At the hybrid DFT (HSE06) level, a neutral sulfur-on-tungsten antisite (SW) in a sheet of tungsten(IV) sulfide (36-atom cell) shows an ionization energy of 5.58 eV.

According to rev-vdW-DF2, Cl substituting for Se in MoSeTe in P-6m2 (1 in 8) has a substitution energy of 0.64 eV.

At the DFT (PBE) level, a thin film exposing the (11-20) face of GaIn₂As₃ (about 11 Å thick ({110} on the underlying cubic axes), with P for the outermost As) shows an electron affinity of 4.32 eV.

At the revPBE level, the (1 0 0) surface plane of WGeSi in No. 107 (9.9 Å film) (remark: doubtful: it includes the strain energy of another functional's geometry) shows a surface energy of 2.11 J/m2.